- Lu1 Mo1 N3 [R3c, No. 161]: HSE06 calculated band gap 2.17 eV
- SrCuVS3 [Cmcm]: HSE06 calculated band gap 1.01 eV
- KPd2F6 [R-3]: HSE06 calculated band gap 2.24 eV
- I4 La2 Se1 [C2/m, No. 12]: HSE06 calculated band gap 1.86 eV
- Bi1 Cs2 La1 Se4 [R-3m, No. 166]: HSE06+D3 calculated band gap 1.69 eV
- Ag1 Cs2 S4 Ta1 [C2, No. 5]: HSEsol calculated band gap 3.39 eV
- Gd1 H1 O2 [P63mc, No. 186]: r²SCAN+rVV10 calculated band gap 4.31 eV
- MoO(OH) [Pmn21]: r²SCAN calculated band gap 1.14 eV
- Ba1 Ca4 Sb4 [Cmce, No. 64]: r²SCAN+rVV10 calculated band gap 0.31 eV
- cubic ZnIn2S4 [Fd-3m]: HSE06+D3 calculated band gap 2.62 eV [experimental value: band gap = 2.4 eV (spinel, 80 K, photoluminescence and resonant Raman)]
- W3TeSe2S3 [Cmc21]: HSE06 calculated band gap 1.46 eV
- SrAl4 [I4/mmm]: r²SCAN calculated band gap 0.00 eV